DFT results

formula  space group  functional  electron effective mass m* [m_0]
monoclinic IrK$_{3}$F$_{6}$  P2$_{1}$/c  r²SCAN  6.90
monoclinic C$_{9}$H$_{8}$Br$_{2}$O  P2$_{1}$/c  r2SCAN+rVV10  5.50
ZnMoTeO6  P21212  r2SCAN+rVV10  1.70
monoclinic Na$_{3}$AsSO$_{3}$·7H$_{2}$O  P2$_{1}$  r²SCAN  0.55
ZnB2C8N8  P-3m1  r2SCAN+rVV10  1.90
orthorhombic FeNa$_{4}$KO$_{4}$  Pbca  r2SCAN+U  0.53
Na2MgCo3O8  C2/m  r2SCAN+U  1.40
monoclinic V$_{3}$CaO$_{8}$  C2/m  r2SCAN+U  1.80
orthorhombic NpTm$_{2}$N$_{4}$  Pbam  r²SCAN  1.30
tetragonal PtMgTeO$_{6}$  P4$_{2}$nm  r²SCAN  0.59
orthorhombic MnBeTlS$_{3}$  Cmcm  r²SCAN  1.30
rhombohedral CsCmSe$_{2}$  R$\bar{3}$m  r2SCAN+rVV10  0.53